Relaxed structures from a DFT study of Cu(P(CH3)3)(acac) adsorbed on Al-terminated θ-CuAl2(001) precovered with 5.5 CH3 per nm²

They can include metastable forms and reference structures, such as a clean host or a free molecule. Learned potentials proposed many of the starting structures, and made any amorphous part.

A slab (Al80C18Cu31H46O2P), relaxed in rev-vdW-DF2 with the first 60 atoms held:
178
Lattice="13.5152 0 0 0 13.5152 0 0 0 32.5" pbc="T T F"
Al 2.275 0.068 6
Al 5.474 0.428 6
Al 13.447 2.275 6
Al 3.131 2.635 6
Al 7.681 2.771 6
Al 10.88 3.131 6
Al 5.338 4.978 6
Al 8.537 5.338 6
Al 13.087 5.474 6
Al 2.771 5.834 6
Al 10.744 7.681 6
Al 0.428 8.041 6
Al 4.978 8.177 6
Al 8.177 8.537 6
Al 2.635 10.384 6
Al 5.834 10.744 6
Al 10.384 10.88 6
Al 0.068 11.24 6
Al 8.041 13.087 6
Al 11.24 13.447 6
Cu 0 0 7.218
Cu 9.461 1.352 7.218
Cu 5.406 2.703 7.218
Cu 1.352 4.055 7.218
Cu 10.812 5.406 7.218
Cu 6.758 6.758 7.218
Cu 2.703 8.109 7.218
Cu 12.164 9.461 7.218
Cu 8.109 10.812 7.218
Cu 4.055 12.164 7.218
Al 3.987 0.924 8.435
Al 7.186 1.284 8.435
Al 11.736 1.419 8.435
Al 1.419 1.779 8.435
Al 9.393 3.627 8.435
Al 12.591 3.987 8.435
Al 3.627 4.122 8.435
Al 6.826 4.482 8.435
Al 1.284 6.33 8.435
Al 4.482 6.69 8.435
Al 9.033 6.826 8.435
Al 12.232 7.186 8.435
Al 6.69 9.033 8.435
Al 9.889 9.393 8.435
Al 0.924 9.529 8.435
Al 4.122 9.889 8.435
Al 12.096 11.736 8.435
Al 1.779 12.096 8.435
Al 6.33 12.232 8.435
Al 9.529 12.591 8.435
Cu 0 0 9.653
Cu 9.461 1.352 9.653
Cu 5.406 2.703 9.653
Cu 1.352 4.055 9.653
Cu 10.812 5.406 9.653
Cu 6.758 6.758 9.653
Cu 2.703 8.109 9.653
Cu 12.164 9.461 9.653
Cu 8.109 10.812 9.653
Cu 4.055 12.164 9.653
Al 2.299 0.138 10.743
Al 11.214 13.378 10.747
Al 7.657 2.734 10.817
Al 5.264 4.976 10.756
Al 8.546 5.276 10.77
Al 2.707 5.847 10.845
Al 10.807 7.667 10.843
Al 4.972 8.24 10.761
Al 8.248 8.542 10.761
Al 5.86 10.787 10.823
Al 5.504 0.431 10.912
Al 13.483 2.272 10.901
Al 3.133 2.703 10.876
Al 10.86 3.133 10.861
Al 13.098 5.501 10.869
Al 0.417 8.002 10.86
Al 2.658 10.385 10.856
Al 10.379 10.812 10.882
Al 0.03 11.24 10.896
Al 8.015 13.086 10.918
Cu 5.384 2.723 12.119
Cu 10.789 5.416 12.129
Cu 6.757 6.757 12.077
Cu 2.735 8.099 12.13
Cu 8.122 10.797 12.129
Cu 13.511 13.512 12.128
Cu 9.395 1.373 12.163
Cu 1.373 4.057 12.211
Cu 12.143 9.448 12.206
Cu 4.122 12.144 12.159
Al 3.706 0.976 12.969
Al 12.541 3.887 13.008
Al 7.031 4.503 12.957
Al 4.517 6.46 12.97
Al 8.999 7.056 12.963
Al 6.458 9.007 12.958
Al 0.977 9.621 12.987
Al 1.82 12.145 13.043
Al 9.815 12.54 12.984
Al 11.691 1.364 13.059
Al 7.319 1.857 13.454
Al 9.662 3.611 13.544
Al 1.897 6.14 13.497
Al 11.615 7.371 13.504
Al 6.181 11.638 13.482
Al 1.133 1.817 13.571
Al 3.619 3.822 13.566
Al 9.89 9.682 13.559
Al 3.83 9.916 13.56
Al 12.383 11.676 13.562
C 7.006 1.601 15.396
C 1.615 6.447 15.44
C 6.442 11.889 15.436
C 0.769 1.833 15.546
C 3.807 3.571 15.546
C 9.908 3.794 15.523
C 11.883 7.084 15.452
C 3.521 9.896 15.541
C 9.69 9.928 15.54
C 12.818 11.552 15.521
H 6.042 1.116 15.605
H 1.086 7.386 15.649
H 12.387 6.135 15.679
H 7.396 12.381 15.668
H 13.333 1.334 15.789
H 3.945 2.519 15.84
H 6.978 2.61 15.838
H 10.963 3.777 15.837
H 9.483 4.766 15.826
H 2.551 9.449 15.808
H 13.305 10.598 15.778
H 9.503 10.974 15.826
H 13.49 12.369 15.832
H 7.798 1.029 15.898
H 0.722 2.861 15.938
H 4.7 4.133 15.869
H 1.069 5.626 15.927
H 2.615 6.514 15.898
H 10.88 7.048 15.906
H 12.444 7.901 15.93
H 8.821 9.331 15.866
H 6.465 10.882 15.881
H 5.629 12.455 15.912
H 4.312 9.305 16.033
H 3.554 10.914 15.961
H 1.578 1.307 16.081
H 9.369 3.01 16.075
H 2.942 3.97 16.095
H 10.571 9.567 16.089
H 11.892 11.62 16.112
H 11.05 13.487 16.697
H 9.525 0.723 17.296
H 11.047 1.644 17.345
C 10.61 0.641 17.451
H 5.906 2.371 18.189
H 10.872 11.256 18.268
H 13.102 12.778 18.436
H 9.258 11.78 18.849
H 5.351 0.955 19.089
C 10.336 11.801 19.06
P 10.89 0.031 19.154
H 13.164 0.884 19.201
C 5.695 1.995 19.202
C 12.713 13.399 19.258
O 7.938 1.332 19.541
H 4.894 2.594 19.653
C 6.968 2.008 20.018
H 10.511 11.304 20.024
H 12.992 12.949 20.22
Cu 9.719 1.218 20.501
C 6.999 2.745 21.222
H 6.09 3.278 21.497
O 9.236 2.298 21.966
C 8.087 2.855 22.104
C 7.944 3.701 23.346
H 8.67 4.528 23.305
H 6.936 4.114 23.461
H 8.197 3.096 24.23

A slab (Al80C10Cu30H30), relaxed in rev-vdW-DF2 with the first 60 atoms held:
150
Lattice="13.5152 0 0 0 13.5152 0 0 0 25" pbc="T T F"
Al 2.275 0.068 6
Al 5.474 0.428 6
Al 13.447 2.275 6
Al 3.131 2.635 6
Al 7.681 2.771 6
Al 10.88 3.131 6
Al 5.338 4.978 6
Al 8.537 5.338 6
Al 13.087 5.474 6
Al 2.771 5.834 6
Al 10.744 7.681 6
Al 0.428 8.041 6
Al 4.978 8.177 6
Al 8.177 8.537 6
Al 2.635 10.384 6
Al 5.834 10.744 6
Al 10.384 10.88 6
Al 0.068 11.24 6
Al 8.041 13.087 6
Al 11.24 13.447 6
Cu 0 0 7.218
Cu 9.461 1.352 7.218
Cu 5.406 2.703 7.218
Cu 1.352 4.055 7.218
Cu 10.812 5.406 7.218
Cu 6.758 6.758 7.218
Cu 2.703 8.109 7.218
Cu 12.164 9.461 7.218
Cu 8.109 10.812 7.218
Cu 4.055 12.164 7.218
Al 3.987 0.924 8.435
Al 7.186 1.284 8.435
Al 11.736 1.419 8.435
Al 1.419 1.779 8.435
Al 9.393 3.627 8.435
Al 12.591 3.987 8.435
Al 3.627 4.122 8.435
Al 6.826 4.482 8.435
Al 1.284 6.33 8.435
Al 4.482 6.69 8.435
Al 9.033 6.826 8.435
Al 12.232 7.186 8.435
Al 6.69 9.033 8.435
Al 9.889 9.393 8.435
Al 0.924 9.529 8.435
Al 4.122 9.889 8.435
Al 12.096 11.736 8.435
Al 1.779 12.096 8.435
Al 6.33 12.232 8.435
Al 9.529 12.591 8.435
Cu 0 0 9.653
Cu 9.461 1.352 9.653
Cu 5.406 2.703 9.653
Cu 1.352 4.055 9.653
Cu 10.812 5.406 9.653
Cu 6.758 6.758 9.653
Cu 2.703 8.109 9.653
Cu 12.164 9.461 9.653
Cu 8.109 10.812 9.653
Cu 4.055 12.164 9.653
Al 11.007 3.084 10.716
Al 2.252 0.059 10.832
Al 3.137 2.649 10.812
Al 7.679 2.767 10.798
Al 5.283 5 10.845
Al 8.537 5.376 10.819
Al 13.114 5.505 10.806
Al 0.436 8.085 10.839
Al 4.994 8.166 10.817
Al 2.567 10.43 10.75
Al 5.851 10.71 10.78
Al 10.376 10.844 10.822
Al 11.258 13.39 10.774
Al 5.529 0.403 10.858
Al 0.052 2.233 10.935
Al 2.804 5.827 10.892
Al 10.683 7.739 10.878
Al 0.022 11.289 10.883
Al 8.022 13.058 10.913
Al 8.165 8.547 10.966
Cu 9.431 1.315 12.107
Cu 5.428 2.663 12.128
Cu 10.811 5.471 12.101
Cu 2.71 8.122 12.099
Cu 12.182 9.518 12.143
Cu 4.031 12.178 12.065
Cu 1.399 4.047 12.177
Cu 6.766 6.812 12.207
Cu 8.128 10.788 12.158
Cu 0.063 13.499 12.202
Al 3.752 0.943 12.927
Al 9.471 3.606 12.937
Al 4.251 9.906 12.925
Al 12.543 3.955 13.037
Al 6.876 4.471 12.969
Al 1.045 9.749 13.009
Al 9.823 12.57 12.993
Al 11.724 1.442 13.053
Al 1.232 6.365 13.083
Al 12.305 7.21 13.06
Al 6.226 11.995 13.226
Al 4.607 7.207 13.42
Al 10.103 9.882 13.443
Al 7.394 1.818 13.501
Al 3.489 3.581 13.463
Al 8.899 6.296 13.51
Al 6.861 9.05 13.523
Al 1.166 1.839 13.58
Al 12.446 11.699 13.575
Al 1.957 12.273 13.565
C 6.199 12.4 15.169
C 3.864 3.722 15.415
C 4.229 6.972 15.358
C 10.189 9.423 15.375
H 5.714 13.354 15.412
C 7.501 1.824 15.493
C 0.794 2.043 15.54
C 9.224 6.085 15.475
H 3.348 6.342 15.542
C 6.94 9.07 15.524
C 2.46 12.425 15.503
H 4.79 4.274 15.629
H 11.234 9.205 15.643
H 5.6 11.599 15.631
C 12.574 11.813 15.57
H 7.199 12.384 15.626
H 9.29 5.004 15.677
H 4.004 7.977 15.749
H 9.566 8.574 15.667
H 3.246 13.173 15.688
H 3.997 2.69 15.78
H 8.037 2.737 15.796
H 0.66 3.105 15.8
H 10.181 6.533 15.781
H 2.86 11.442 15.808
H 8.055 0.961 15.887
H 13.401 1.505 15.852
H 5.076 6.564 15.927
H 5.921 9.268 15.893
H 7.591 9.869 15.9
H 12.993 12.791 15.851
H 6.508 1.848 15.965
H 3.044 4.178 15.988
H 7.268 8.121 15.968
H 9.86 10.293 15.965
H 13.2 11.031 16.026
H 11.566 11.745 16.003
H 1.64 1.655 16.128
H 8.427 6.492 16.113
H 1.606 12.655 16.153
